DFT results

According to SevenNet-l3i5 (machine-learned potential), AlBiCd2O6 in No. 146 has a lowest zone-center optical phonon frequency (negative if imaginary) of 80.13 1/cm. At the r²SCAN+rVV10+SOC level, MoS4Zn in No. 13 shows a V/N of 20 A^3/atom. At the SG4 level, Fr2H3Rb in No. 139 shows a formation enthalpy of -0.1 eV per atom. According to WC, Ga2P4SiZn in No. 121 has a lowest zone-center optical phonon frequency (negative if imaginary) of 96.05 1/cm. At the r2SCAN level, Co3IrZr2 in No. 166 shows an electronic density of states near the Fermi level (within about 0.2 eV) of 1.135 states/eV per atom. At the MACE-MPA-0 (machine-learned potential) level, AgNiSi6Sr2 in No. 38 shows a bulk modulus B of 78 GPa. According to HSE06, AuHfZr2 in No. 123 has a V/N of 21 A^3/atom. According to PBEsol, I4MgNb in No. 166 has an electronic density of states near the Fermi level (within about 0.2 eV) of 0.466 states/eV per atom. At the PET-OMat-S (machine-learned potential) level, BaO6PtTe in No. 149 shows an elastic constant C44 of 35.24 GPa, a Poisson's ratio (Voigt–Reuss–Hill average) of 0.315, a polycrystalline P-wave velocity of 4.729 km s⁻¹, a polycrystalline shear wave velocity of 2.458 km s⁻¹ and a Debye temperature from elastic wave velocities of 324.9 K. At the BEEF-vdW level, Al3As2CuTe2 in No. 115 shows a V/N of 26 A^3/atom. According to r²SCAN+D3(BJ)-ATM, HfPd2Zr3 in No. 99 has an electronic density of states near the Fermi level (within about 0.2 eV) of 0.626 states/eV per atom. At the HSE06 level, Ba2O8SrV2 in No. 166 shows a density of 4.898 g/cm3, an average nearest-neighbor distance ⟨d_NN⟩ of 1.895 angstrom, a lattice parameter a of 5.761 angstrom, a cell parameter along the c axis of 20.95 angstrom, a mean nearest-neighbour (NN) distance of barium for a coordination number of 6 of 2.814 angstrom and a mean nearest-neighbour (NN) distance of strontium for a coordination number of 6 of 2.659 angstrom.